DFT results

formula; space group; case; method; mean atomic volume [A^3/atom]
W2SnS6; P3m1; -1% biaxial strain in the (0001) plane; rev-vdW-DF2; 19